Computed values

When NaBa4Ru3O12 (space group P63mc) is calculated with r2SCAN, the E_form is -2.1 eV atom⁻¹.

When H₃S₂ (space group P1) is calculated with r2SCAN+rVV10, the E_form is -0.1 eV atom⁻¹.

We ran r2SCAN on ZrNiRhAu (space group Pmmm) and found that its E_form is -0.6 eV atom⁻¹.

We ran r2SCAN on La8PtGe5 (space group I-4) and found that its E_form is -1.0 eV atom⁻¹.

When BaAu2SiSe4 (space group I222) is calculated with r2SCAN+rVV10, the E_form is -0.8 eV atom⁻¹.

We ran r2SCAN on Ga₁₂Al₆Sn (space group R3̄m) and found that its E_form is 0.1 eV atom⁻¹.

We ran r2SCAN on ordered Ba₀.₅Sr₀.₅F₂ (space group P4/mmm) and found that its E_form is -4.2 eV atom⁻¹.

We ran r2SCAN on Y2Co5Ni5 (space group Pmmm) and found that its E_form is -0.1 eV atom⁻¹.

We ran r2SCAN on Ac6PuO12 (space group R-3) and found that its E_form is -3.5 eV atom⁻¹.

We ran r2SCAN on Ca₄CuZn (space group P4/mmm) and found that its E_form is -0.1 eV atom⁻¹.

When MgIrSn₃ (space group C2/m) is calculated with r2SCAN, the E_form is -0.2 eV atom⁻¹.

We ran r2SCAN on Y₂MnIr₄P₃ (space group P4̄m2) and found that its E_form is -1.0 eV atom⁻¹.